First-principles data

step Ru(acac)2(CO)2* → Ru(CH3C(O)CHC(CH2)O)(acac)(CO)2* + H* on the (10-15) face of ruthenium precovered by 10.6 B atoms per nm², 1.69 nm² cell, acac: acetylacetonate by harmonic transition-state theory on r2SCAN+rVV10//rev-vdW-DF2 (remark: the same calculation in rev-vdW-DF2 missed its lab check on clean surfaces' barriers; the search may have missed a lower arrangement of the layer; may be too fast, as any rise to the separated fragments isn't counted) => log10 of the reaction probability per incident gas molecule at 300 °C 0.0
non-crystalline In–Ga–Zn oxide with [In]:[Ga]:[Zn] = 1:2:1, Zn atom (neighbours O at 1.94, 1.97, 2.01 and 2.05 Å; nearest metal In at 2.96 Å; 4.78 Å from the defect) at an O vacancy with two H 2.4 and 2.7 Å away (charge +1; as H2; the missing O was bonded to 1 In, 1 Ga and 1 Zn; the metals nearest to the vacant site are Ga at 2.0 Å, Zn at 2.0 Å, In at 2.9 Å, Ga at 3.1 Å and Ga at 3.2 Å) by HSE06 on r2SCAN geometries (remark: a learned potential made the glass; this form is never the stable one in HSE06) => Ns↑ − Ns↓ in the atom's PAW sphere 0.003 electrons, α minus β p-electron population in the atom's PAW sphere 0.002 electrons, local d spin magnetization in the PAW sphere 0.001 electrons
Ge(100)-(2×1):H with one H per dimer Ge, ordered monolayer of the alkene C13H27N (Ge-H* + R-CH=CH2 → Ge-CH2CH2R*, R = 11-aminoundecyl), 1-molecule cell, 3.13 molecules/nm² by rev-vdW-DF2 (remark: this kind of calculation missed its lab check; such changes were mostly too negative) => ΔΦ (vacuum level shift, no band bending) -1.31 eV
otherwise adsorbate-free AlN(10-10), reaction GaCl2* → GaCl* + Cl* (decomposition of an adsorbed fragment; the group's Cl moves to a surface Al atom that is three or more bonds from its site, and its Ga atom bonds to a surface N atom that is two bonds from its site) at two bonded surface atoms (Al-H and N-GaCl2), computational cell spanning 1.23 nm^2 by r2SCAN+rVV10 (remark: the surface rearranged as it relaxed; charges from the smooth valence density) => Bader charge on the reacting N atom in the transition state -2.20 e, Bader charge on the reacting Al atom in the transition state 2.36 e, Bader charge on the reacting Ga atom in the transition state 1.39 e, Bader charge on the reacting Cl atom in the transition state -0.84 e
amorphous Ga2O3, O atom (bonded to 3 Ga; 2.74 Å from the defect) (the lower in coupling of 2 such) at interstitial H (charge -1; as H on metal; nearest metals Ga at 1.6 Å, Ga at 1.8 Å, Ga at 2.8 Å, Ga at 2.8 Å and Ga at 3.0 Å) by LAK on r2SCAN geometries (remark: such values missed their lab check; a learned potential made the glass; usually not the lowest form at this charge; includes a lasting rearrangement of the glass) => C_Q (e²qQ/h) of ¹⁷O 4.54 MHz
non-crystalline In–Ga–Zn oxide with [In]:[Ga]:[Zn] = 2:1:2, O atom (bonded to 1 Ga and 2 Zn; 3.06 Å from the defect) at interstitial H (charge -1; as a hydroxyl; nearest metals Ga at 2.3 Å, Zn at 2.4 Å, In at 2.9 Å, Zn at 3.1 Å and In at 3.3 Å) by r2SCAN (remark: such values missed their lab check; a learned potential made the glass; the structure isn't a minimum in HSE06; metals trap two of the electrons, and in HSE06 such forms are almost never as stable as charge +1; includes a lasting rearrangement of the glass) => C_Q (e²qQ/h) of ¹⁷O 3.98 MHz, η (EFG) 0.50
ordered Mg0.125Zn0.875Se (No. 216), Ta at an interstitial site, atomically ordered alloy by HSE06 (remark: a lower state may be missing; this method missed its lab check on levels) => PL band width W(300 K) for electron capture by the +3 state 0.27 eV
β-silicon nitride, C-on-N substitution complexed with Si on the N site, q = +1, S = 1/2, 3-fold and 3-fold coordinated N sites with mean Si–N distances of 1.73 and 1.73 Å, approximate C1 symmetry by PBEsol on HSE06 geometries (remark: this charge is never the stable one) => total spin-up minus spin-down population of the C atoms 0.00 electrons, total spin-up minus spin-down population of the N atoms 0.43 electrons, total spin-up minus spin-down population of the Si atoms 0.56 electrons
a single Cu adatom at an A step (with a square microfacet) of Mg(0001) by r2SCAN+rVV10 (remark: this method missed its lab check on barriers; the adatom is metastable, as it's lower once it enters or rearranges the surface) => diffusion barrier for hops on the terrace above the step 0.049 eV, diffusion barrier for hopping along the lower step edge 0.562 eV, descent saddle-point energy for the hop mechanism, relative to the upper-edge adsorption site 0.353 eV, additional step-edge barrier for hopping down, taken as descent saddle energy minus terrace saddle energy 0.257 eV, Ea for step descent by exchange (initial state at the upper step edge) 0.002 eV, saddle-point energy for step descent by exchange relative to the terrace-diffusion saddle point -0.094 eV
monoclinic hafnium oxide (No. 14), Si-on-Hf substitution complexed with a Zr-on-Hf substitution, charge +1, spin 1/2, about C1 symmetry, nucleus: O with 3 Hf at 2.04 to 2.14 Å, 2.7 Å from the atom with the most spin by HSE06 => net p-electron spin within the atom's projector augmented-wave sphere 0.026 electrons
an O vacancy near the interface of orthorhombic HfO2(100) on amorphous SiO2, 5.0 Å into the amorphous SiO2 from interface 1, total charge 0, reaction: Si-Si + a free H atom → Si• + H-Si, or a bridge of H by r2SCAN (remark: one path at one site in one model; an end point may not be fully relaxed; may include a change elsewhere in the stack; the start is hardly a minimum; only H's modes are counted; not checked against measurements) => forward-barrier shift from zero-point motion with hydrogen 0.001 eV, zero-point correction to the forward migration or reaction barrier for ²H 0.001 eV, zero-point correction to the reverse barrier with hydrogen -0.206 eV, ZPE(transition state) − ZPE(final state) for deuterium -0.146 eV, ΔE_ZPE (reaction, H) 0.207 eV, ZPE correction to the reaction energy (D) 0.146 eV
diamond cubic silicon (No. 227), substitutional In complexed with substitutional S, charge 0, spin 1/2, about C3v symmetry, nucleus: In with 3 Si at 2.52 Å and 1 S at 2.69 Å, part of the defect, 3.99 Å from the atom with the most spin by DD-PBE0 on HSE06 geometries (remark: probably depends on the cell's size; the isotropic part lacks core polarization) => indium-115 isotropic HFC constant 14.7 MHz, axial hyperfine parameter b for indium-115 (with A∥ = a + 2b) 5.80 MHz
anatase titanium dioxide (No. 141), Ni-on-Ti substitution, charge -1, spin 1/2, about D2d symmetry, nucleus: O with 2 Ti at 1.86 to 1.93 Å and 1 Ni at 1.98 Å, 1.98 Å from the atom with the most spin, mean of 4 alike by PBEsol on HSE06 geometries => ¹⁷O Fermi contact term -43.6 MHz, anisotropic part b of the ¹⁷O hyperfine interaction (A∥ = a_iso + 2b) -7.71 MHz, CQ(¹⁷O) -3.11 MHz, spin-up minus spin-down electron count in the atom's Voronoi cell 0.049 electrons
amorphous Ga-Zn-O with Ga:Zn = 1:1, Zn atom (neighbours O at 1.91, 1.92, 1.99 and 2.13 Å; nearest metal Zn at 2.77 Å; 3.87 Å from the defect) at an O vacancy (charge +2; the missing O was bonded to 3 Ga; nearest metals Ga at 1.8 Å, Ga at 2.2 Å, Ga at 2.5 Å, Zn at 2.9 Å and Zn at 3.8 Å) by r2SCAN (remark: not checked against measurements; a learned potential made the glass; includes a lasting rearrangement of the glass; without the cell's charged background, about 0.2 eV higher per unit of positive charge; with the core hole its sign may differ) => Zn 1s binding energy shift in the initial-state approximation, relative to the Zn mean in the pristine film 0.31 eV, initial-state chemical shift of the Zn 1s XPS binding energy from the same atom's defect-free value 0.42 eV
ordered Ga0.75Al0.25P (No. 215), Co at an interstitial site, atomically ordered alloy by HSE06 => nearest-neighbour Co–Ga distance, charge state +1 2.49 Å, nearest-neighbour Co–P distance, charge state 0 2.37 Å
reaction Ta(NH2)(Cp)* + H* → Ta(NH2)* + CpH* on N-terminated ε-TaN(10-11) by rev-vdW-DF2 (remark: this method missed its lab check; the surface itself rearranges; a much lower path may exist; the path's real top is probably higher; only an estimate, as no saddle converged) => activation energy Ea (reference: reactants adsorbed separately) 3.31 eV